Within RPBE, Sc at a Σ = 5 (001) twist boundary in bcc Mo (one solute atom per 0.99 nm²) (remark: only its sign in r2SCAN was checked against measurements) is found to have a Δ(2γ_int) per solute atom in the Rice-Wang model, solute in the as-cleaved position (negative = embrittling) of -0.95 eV. Te at the Σ3 (111)[1-10] symmetric tilt grain boundary in fcc Cu (one solute atom per 0.66 nm²) was studied in DFT-PBEsol (remark: only its sign in r2SCAN was checked against measurements), where its Rice-Wang change in work of separation per solute atom, solute at its most stable site on either fracture surface (negative if embrittling) equals -2.40 eV.